Formula; System; Theory; Remark; Result
amorphous In-Zn mixed oxide with a molar In-to-Zn ratio of 1:3; "O atom (bonded to 2 In and 2 Zn; 2.94 Å from the defect) at an O vacancy (charge 0; the missing O was bonded to 1 In and 3 Zn; nearest metals Zn at 1.7 Å, Zn at 1.8 Å, In at 2.0 Å, Zn at 2.4 Å and In at 3.3 Å)"; DFT (r2SCAN); "not checked against measurements; a learned potential made the glass; with the core hole its sign may differ"; "initial-state O 1s core-level binding energy shift relative to the O average in the defect-free film 0.19 eV; initial-state chemical shift of the O 1s XPS binding energy from the same atom's defect-free value 0.01 eV"
amorphous 1:2:1 indium-gallium-zinc oxide; "O atom (bonded to 1 In and 2 Ga; 2.79 Å from the defect) at interstitial H (charge -1; as a hydroxyl; nearest metals Ga at 2.3 Å, In at 2.5 Å, Ga at 2.6 Å, In at 2.8 Å and Ga at 2.9 Å)"; DFT (r2SCAN); "not checked against measurements; a learned potential made the glass; it may ionize in a larger cell; metals trap two of the electrons, and in HSE06 such forms are almost never as stable as charge +1; includes a lasting rearrangement of the glass; without the cell's charged background, about 0.2 eV higher per unit of positive charge; with the core hole its sign may differ"; "initial-state O 1s core-level binding energy shift relative to the O average in the defect-free film 0.26 eV; initial-state chemical shift of the O 1s XPS binding energy from the same atom's defect-free value -0.19 eV"
amorphous 1:3:6 indium-gallium-zinc oxide; O vacancy holding one H (charge +1); DFT (r2SCAN); "not checked against measurements; a learned potential made the glass; without the cell's charged background, about 0.2 eV higher per unit of positive charge; with the core hole its sign may differ; some sites include a lasting rearrangement of the glass"; "defect-induced change in the average initial-state 1s binding energy of the same oxygen atoms within 4 Å of the defect (mean across 12 sites) 0.11 eV; O 1s core-level shift ΔEB in the initial-state approximation, averaged over all O within 4 Å of the defect and referenced to those atoms without the defect (lowest value among 12 sites) -0.07 eV; highest of 12 per-site averages of the initial-state O 1s XPS binding energy shift for oxygen within 4 Å of the defect, with respect to the same atoms in its absence 0.21 eV"
amorphous 4:2:3 indium-gallium-zinc oxide; "O atom (bonded to 3 In and 1 Ga; 3.05 Å from the defect) at an O vacancy holding one H (charge +1; as H on metal; the missing O was bonded to 3 In; nearest metals In at 2.0 Å, In at 2.2 Å, In at 2.2 Å, Ga at 3.0 Å and Zn at 3.1 Å)"; DFT (r2SCAN); "not checked against measurements; a learned potential made the glass; without the cell's charged background, about 0.2 eV higher per unit of positive charge; with the core hole its sign may differ"; "initial-state O 1s core-level binding energy shift relative to the O average in the defect-free film 0.38 eV; initial-state chemical shift of the O 1s XPS binding energy from the same atom's defect-free value 0.02 eV"